- cubic KMnGa₃ (Pm3̄m): r²SCAN largest site-resolved magnetic moment 1.65 μ_B, net magnetization 0.10 T, absolute spin polarisation at the Fermi level 67 %, energy change from FM to the most stable non-FM ordering 18 meV per magnetic atom
- orthorhombic Mn₂FeAs (Pmmm): r²SCAN largest site-resolved magnetic moment 3.69 μ_B, net magnetization 0.49 T, absolute spin polarisation at the Fermi level 31 %, energy change from FM to the most stable non-FM ordering -113 meV per magnetic atom
- Mn3IrCu4 (R-3m): r²SCAN largest site-resolved magnetic moment 3.77 μ_B, net magnetization 0.00 T, absolute spin polarisation at the Fermi level 0.00 %, energy change from FM to the most stable non-FM ordering -197 meV per magnetic atom
- tetragonal TiTa₂AgZnSn₂Ge (P4): r²SCAN largest site-resolved magnetic moment 0.96 μ_B, net magnetization 0.02 T, absolute spin polarisation at the Fermi level 7 %
- triclinic Mn₂Si₃O₈ (P1̄): r²SCAN largest site-resolved magnetic moment 4.06 μ_B, net magnetization 0.00 T, energy change from FM to the most stable non-FM ordering -38 meV per magnetic atom
- tetragonal FeTe (I4̄m2): r²SCAN (remark: the magnetic order is undecided) largest site-resolved magnetic moment 3.27 μ_B, net magnetization 0.00 T [experimental value: FeTe (P4/nmm): ordered moment = 2.3 μB (for Fe, approximate)]
- monoclinic TiSi₂O₅ (C2/m): r2SCAN+U largest site-resolved magnetic moment 0.99 μ_B, net magnetization 0.00 T, energy change from FM to the most stable non-FM ordering -174 meV per magnetic atom
- tetragonal SrCuZnF₇ (P4₂/mmc): r²SCAN largest site-resolved magnetic moment 1.18 μ_B, net magnetization 0.00 T, energy change from FM to the most stable non-FM ordering -7 meV per magnetic atom
- monoclinic GdAsO₃ (Cm): r²SCAN (remark: the magnetic order is undecided) largest site-resolved magnetic moment 6.86 μ_B, net magnetization 0.36 T, energy change from FM to the most stable non-FM ordering -2 meV per magnetic atom
- cubic Fe₉Co₃Pt₄ (Pm3̄m): r²SCAN largest site-resolved magnetic moment 3.20 μ_B, net magnetization 2.01 T, absolute spin polarisation at the Fermi level 70 %, energy change from FM to the most stable non-FM ordering 140 meV per magnetic atom
- tetragonal Fe₃H (I4/mmm): r²SCAN largest site-resolved magnetic moment 2.77 μ_B, net magnetization 2.45 T, absolute spin polarisation at the Fermi level 43 %, energy change from FM to the most stable non-FM ordering 97 meV per magnetic atom
- ZnCr2ZrSe6 (P2/m): r2SCAN+rVV10 (remark: the magnetic order is undecided) largest site-resolved magnetic moment 2.90 μ_B, net magnetization 0.32 T, energy change from FM to the most stable non-FM ordering 0.0 meV per magnetic atom
- orthorhombic Y₄MnN₅ (Cmcm): r²SCAN largest site-resolved magnetic moment 2.79 μ_B, net magnetization 0.00 T, absolute spin polarisation at the Fermi level 0.00 %, energy change from FM to the most stable non-FM ordering -61 meV per magnetic atom
- Hf2VN4 (Cmcm): r²SCAN largest site-resolved magnetic moment 0.52 μ_B, net magnetization 0.01 T, absolute spin polarisation at the Fermi level 46 %, energy change from FM to the most stable non-FM ordering -87 meV per magnetic atom
- monoclinic BaSr₂Mn₂Si₄O₁₄ (C2): r2SCAN+U (remark: the magnetic order is undecided) largest site-resolved magnetic moment 3.33 μ_B, net magnetization 0.32 T, energy change from FM to the most stable non-FM ordering 0.0 meV per magnetic atom
- SrCoSb2S5 (C2/c): r²SCAN largest site-resolved magnetic moment 2.42 μ_B, net magnetization 0.00 T, energy change from FM to the most stable non-FM ordering -16 meV per magnetic atom
- orthorhombic ThFeCH (Pmmm): r²SCAN largest site-resolved magnetic moment 2.14 μ_B, net magnetization 0.00 T, absolute spin polarisation at the Fermi level 0.00 %, energy change from FM to the most stable non-FM ordering -210 meV per magnetic atom
- monoclinic Ba₂CuTaTe₅ (C2/m): r²SCAN (remark: the magnetic order is undecided) largest site-resolved magnetic moment 0.11 μ_B, net magnetization 0.00 T, absolute spin polarisation at the Fermi level 5 %, energy change from FM to the most stable non-FM ordering 0.0 meV per magnetic atom
- tetragonal Cr₂ZnGe (I4/mcm): r²SCAN largest site-resolved magnetic moment 3.23 μ_B, net magnetization 0.00 T, absolute spin polarisation at the Fermi level 0.00 %, energy change from FM to the most stable non-FM ordering -337 meV per magnetic atom
- rhombohedral Sc₄N (R3̄m): r²SCAN (remark: the magnetic order is undecided) largest site-resolved magnetic moment 0.45 μ_B, net magnetization 0.23 T, absolute spin polarisation at the Fermi level 15 %, energy change from FM to the most stable non-FM ordering 1 meV per magnetic atom
- tetragonal Ni₄Pd₁₁CdSe₂ (P4/mmm): r²SCAN (remark: the magnetic order is undecided) largest site-resolved magnetic moment 0.97 μ_B, net magnetization 0.19 T, absolute spin polarisation at the Fermi level 39 %, energy change from FM to the most stable non-FM ordering 0.0 meV per magnetic atom
- CaFeN2 (Fdd2): r²SCAN largest site-resolved magnetic moment 2.41 μ_B, net magnetization 0.00 T, absolute spin polarisation at the Fermi level 0.00 %, energy change from FM to the most stable non-FM ordering -442.6 meV per magnetic atom
- ScTa3V2Fe12 (I-4m2): r²SCAN (remark: the magnetic order is undecided) largest site-resolved magnetic moment 2.42 μ_B, net magnetization 1.28 T, absolute spin polarisation at the Fermi level 0.00 %, energy change from FM to the most stable non-FM ordering 3 meV per magnetic atom
- rhombohedral In₂RuMoSe₆ (R3̄m): r2SCAN+rVV10 (remark: the magnetic order is undecided) largest site-resolved magnetic moment 1.87 μ_B, net magnetization 0.10 T, absolute spin polarisation at the Fermi level 65 %, energy change from FM to the most stable non-FM ordering 0.0 meV per magnetic atom